{"compound": "CdO", "space_group": "I4/m", "system": "(110) surface, 12.8 Å film", "method": "HSE06", "specific surface energy [J/m2]": 0.42, "observed": "CdO (Fm-3m): mean surface energy 0.5 J/m² (rough surface enthalpy from heat of dissolution of powder, heat of solution calorimetry)"}
{"compound": "La2Au", "space_group": "Pnma", "system": "(001) surface, 18.8 Å film", "method": "r²SCAN+SOC", "remark": "doubtful: it includes the strain energy of another functional's geometry", "specific surface energy [J/m2]": 0.82}
{"compound": "Ru-Ir-Ga compound RuIr5Ga4", "space_group": "#123", "system": "(101) facet, 11.2 Å film", "method": "HSE06", "remark": "doubtful: it includes the strain energy of another functional's geometry", "specific surface energy [J/m2]": 2.29}
{"compound": "zirconium aluminum carbide (Zr2AlC)", "space_group": "#166", "system": "(11-20) facet, 6.6 Å film", "method": "PBEsol", "specific surface energy [J/m2]": 2.28}
{"compound": "CsVSe3", "space_group": "C2221", "system": "(110) surface, 12.9 Å film", "method": "MACE-MPA-0+D3(BJ) (machine-learned potential)", "remark": "doubtful", "specific surface energy [J/m2]": 0.30}
{"compound": "Pt-Ag compound PtAg3", "space_group": "#166", "system": "(11-20) facet, 4.2 Å film", "method": "HISS", "remark": "doubtful: it includes the strain energy of another functional's geometry", "specific surface energy [J/m2]": 1.25}
{"compound": "Nb-Ru-Co compound Nb2RuCo3", "space_group": "#194", "system": "(10-10) facet, 4.1 Å film", "method": "r²SCAN", "specific surface energy [J/m2]": 2.57}
{"compound": "ordered Mg0.25Zn0.75S", "space_group": "#8", "system": "(010) facet, 3.8 Å film", "method": "HSE06", "specific surface energy [J/m2]": 0.37}
{"compound": "Ru-Ir-Co compound Ru2Ir2Co", "space_group": "#160", "system": "(11-20) facet, 9.3 Å film", "method": "PBEsol", "specific surface energy [J/m2]": 3.24}
{"compound": "ZnAlSbTe", "space_group": "#160", "system": "(11-20) facet, 8.7 Å film", "method": "TM", "remark": "doubtful: it includes the strain energy of another functional's geometry", "specific surface energy [J/m2]": 0.50}
{"compound": "La-Cu-Sn compound La3Cu2Sn2", "space_group": "#71", "system": "(100) facet, 6.6 Å film", "method": "r²SCAN", "specific surface energy [J/m2]": 1.13}
{"compound": "La-Ni-Cu compound LaNiCu2", "space_group": "#2", "system": "(001) facet, 12.0 Å film", "method": "MACE-MPA-0 (machine-learned potential)", "specific surface energy [J/m2]": 0.79}
{"compound": "copper niobium oxide (Cu3Nb2O8)", "space_group": "#2", "system": "(001) facet, 5.8 Å film", "method": "PBEsol", "remark": "not the ground state; doubtful", "specific surface energy [J/m2]": 0.61}
{"compound": "In4GaP4As", "space_group": "#119", "system": "(100) facet, 4.1 Å film", "method": "r²SCAN", "remark": "doubtful: it includes the strain energy of another functional's geometry", "specific surface energy [J/m2]": 0.57}
{"compound": "Y-Au-Ag compound Y3Au2Ag3", "space_group": "#189", "system": "(10-10) facet, 6.4 Å film", "method": "PET-OMat-S (machine-learned potential)", "specific surface energy [J/m2]": 1.18}
{"compound": "CdZn4S3Se2", "space_group": "#119", "system": "(100) facet, 7.8 Å film", "method": "r²SCAN", "specific surface energy [J/m2]": 0.44}
{"compound": "HfZrCSi", "space_group": "#123", "system": "(110) facet, 12.5 Å film", "method": "r²SCAN+SOC", "remark": "doubtful: it includes the strain energy of another functional's geometry", "specific surface energy [J/m2]": 0.99}
{"compound": "Pb4SnSe2Te3", "space_group": "Imm2", "system": "(010) surface, 6.3 Å film", "method": "HSE06", "specific surface energy [J/m2]": 0.09}
{"compound": "Ca-Mg-Cu compound CaMg3Cu3", "space_group": "#176", "system": "(0001) facet, 6.3 Å film", "method": "SG4", "remark": "doubtful: it includes the strain energy of another functional's geometry", "specific surface energy [J/m2]": 1.03}
{"compound": "Pb2SeO4F2", "space_group": "C2/c", "system": "(001) surface, 8.3 Å film", "method": "TM", "remark": "doubtful: it includes the strain energy of another functional's geometry", "specific surface energy [J/m2]": 0.38}
{"compound": "yttrium aluminum carbide (YAlC)", "space_group": "#63", "system": "(110) facet, 13.0 Å film", "method": "PBEsol", "specific surface energy [J/m2]": 2.23}
{"compound": "mercury phosphide (HgP2)", "space_group": "#8", "system": "(11-20) facet, 8.3 Å film", "method": "HISS+SOC", "remark": "doubtful: it includes the strain energy of another functional's geometry", "specific surface energy [J/m2]": 0.58}
{"compound": "Al2SiTe", "space_group": "I-42d", "system": "(110) surface, 14.7 Å film", "method": "r²SCAN+SOC", "remark": "doubtful: it includes the strain energy of another functional's geometry", "specific surface energy [J/m2]": 0.74}
{"compound": "tantalum tungsten silicide (TaW3Si8)", "space_group": "#12", "system": "(001) facet, 4.0 Å film", "method": "r²SCAN", "specific surface energy [J/m2]": 2.42}